- ferroelectric orthorhombic HfO₂, pair made of a C-for-O substitution and an Y-for-Hf substitution, charge 0, spin 1/2, on the O site with 4 Hf at a mean 2.18 Å, about C1 symmetry, nucleus: Y with 7 O at 2.16 to 3.00 Å and 1 C at 2.59 Å, part of the defect, 2.59 Å from the atom with the most spin: PBEsol on HSE06 geometries (remark: the electron may be partly the host's own) Voronoi atomic spin population ρ 0.027 electrons